First-principles data

At the transition-state theory on rev-vdW-DF2//r2SCAN+rVV10 level, the reaction BuSH → SBu* + H* (by S-H scission, opening one of the surface's Si-O bonds; BuSH = butanethiol) on NH2-terminated α-cristobalite SiO2(101) (4.9 NH2/nm²) (1.63 nm² cell, gas at 10 Pa) (remark: this method missed its lab check on sticking probabilities; the product can fall back, so it assumes a further step that takes 1 s; the slab has a lower form; the surface is metastable, as it has a lower form; with estimated vibrations) shows a log10 of the net rate per site in s⁻¹, ignoring competing reactions (150 °C) of -31.1, a log10 of the net rate per site in s⁻¹, ignoring competing reactions (250 °C) of -28.1, a log10 of the net rate per site in s⁻¹, ignoring competing reactions (350 °C) of -26.0 and a log10 of the net rate per site in s⁻¹, ignoring competing reactions (450 °C) of -24.6.